First-principles data

TaNbWMo in P4mm, (110) surface, 9.0 Å film; r²SCAN+SOC; WF 4.67 eV
In4ScY3, (110)-oriented slab, thickness ~10 Å, Zn replacing the outermost In atoms; LDA; WF 2.83 eV